Computed values

| formula | symmetry | system | method | theoretical minimum vertical band gap [eV] |
|---|---|---|---|---|
| CdZnTe2 | Pmc21 | (110) surface, 7.7 Å film | PBEsol+D3(BJ) | 1.525 |
| In2PBi | I-42d | (110) surface, 4.5 Å film | HSE | 2.095 |
| Mg<sub>2</sub>Cd<sub>3</sub>S<sub>3</sub>Te<sub>2</sub> | R3m | (11-20) face, d<sub>slab</sub> = 4.3 Å | r²SCAN+D3(BJ) | 2.848 |
| ScMoO<sub>4</sub>F | C2/m | - | HISS | 6.142 |
| MgPb<sub>2</sub>Sn<sub>2</sub>Se<sub>5</sub> | Imm2 | (010) face, d<sub>slab</sub> = 12.0 Å | r²SCAN | 1.208 |
| In<sub>2</sub>Ga<sub>3</sub>P<sub>4</sub>As | Cm | (010) face, d<sub>slab</sub> = 8.0 Å | HISS+SOC | 2.349 |
| barium hafnium sulfide | Cmcm | - | HISS | 1.580 |
| SnGe2Se2Te | Cmc21 | (010) surface, 9.1 Å film | HSE | 1.168 |
| MgNb<sub>2</sub>S<sub>4</sub> | Pnnm | (001) face, d<sub>slab</sub> = 6.7 Å | HSE | 0.562 |
| thallium gallium selenide | I4/mcm | (100) face, d<sub>slab</sub> = 8.0 Å | HSE | 1.673 |
| Rb<sub>2</sub>PdF<sub>3</sub>Cl | Amm2 | (110) face, d<sub>slab</sub> = 5.3 Å | HISS | 4.787 |
| PbGeI<sub>4</sub> | C2/m | nanosheet, 2 ML | HSE | 3.019 |